RPBE run on indium in I4/mmm, body-centred tetragonal structure, in shear on (011) along [1-11], other stresses relaxed (remark: the same calculation in r2SCAN missed its lab check; in r2SCAN the structure is unstable, or nearly so, even before it's strained; so low a stress is rough, and there may be a later peak; the functionals may not fail in the same way; earlier instabilities weren't tested) finished: ideal shear strength (ISS) taken as the first peak in true stress = 0.46 GPa
r2SCAN ΔSCF run on amorphous gallium zinc oxide with an atomic Ga:Zn ratio of 5:1, pristine, quenched model 8 (remark: such values missed their lab check; a learned potential made the glass) finished: change in the mean core-level separation Eb(O 1s) − Eb(Ga 2p) compared with the β-Ga2O3 crystal = -0.09 eV, change in the average core-level separation Eb(O 1s) − Eb(Zn 2p) compared with the ZnO crystal = -0.03 eV
rev-vdW-DF2//r2SCAN+rVV10 run on Ge(100)-(2×1) fully covered by OH–Ge–Ge–H dimers, all oriented the same way within the row, etch step (*Ge)2(*GeH)Ge(OH) + H2O(g) + H2O(g) → (*Ge)(*GeH)Ge(OH)2 + *GeH + H2O(g) (H2O breaking the Ge-Ge back bond, with a second H2O as the proton's relay), the Ge atom with initial neighbours O 1.80 Å, Ge 2.44 Å, Ge 2.45 Å, Ge 2.52 Å, cleaving its 2.45 Å bond, 1.28 nm² slab cell (remark: r2SCAN+rVV10 missed its lab check on barriers) finished: Ea (from the adsorbed state) = 1.86 eV, TS energy relative to isolated reactants = 0.48 eV, reverse activation energy relative to the adsorbed products = 0.73 eV
r2SCAN meta-GGA run on trinickel silicide in Pm-3m, one S atom captured by the Si monovacancy, S in 12-fold Ni coordination (remark: rough, from a coarse k-mesh) finished: relaxation volume = 1.6 Å3